Simulation summary

We ran HISS on an O vacancy near the a-Al₂O₃/ZnO(112̄0) interface (2.4 Å deep in ZnO, measured from interface 2, 4-fold coordinated by Zn) (remark: one site in one model; a metastable level in HSE06; not converged with the cell's size; the same calculation in HSE06 missed its lab check) and found that its transition level above valence band of ZnO (+2/+1) is 2.79 eV and its transition level above valence band of ZnO (+1/0) is 2.43 eV.